a-InGaZnO4 cooled at a rate of 270 × 10¹² K/s, O atom (bonded to 1 In and 2 Ga; 1.62 Å from the defect) at an O vacancy (charge +2; the missing O was bonded to 2 In and 1 Ga; nearest metals Ga at 1.9 Å, In at 2.4 Å, In at 2.6 Å, Ga at 3.5 Å and Ga at 3.5 Å) by LAK on r2SCAN geometries (remark: such values missed their lab check; a learned potential made the glass) → C_Q (e²qQ/h) of ¹⁷O 3.91 MHz
amorphous SiO2 with 4.1 OH per nm², reaction O-H* + IiPr → O* and (IiPr·H)* (IiPr = 1,3-diisopropylimidazol-2-ylidene), 1.45 nm² cell, gas at 10 Pa by transition-state theory on HSE06-D3(BJ)//r2SCAN+rVV10 (remark: r2SCAN+rVV10 missed its lab check on sticking probabilities; no saddle was found; one patch of a glass that a learned potential made; the reference surface relaxed to a lower form; the slab has a lower form) → log10 of the gross forward rate per site in s⁻¹ at 250 °C, not corrected for the reverse reaction 4.3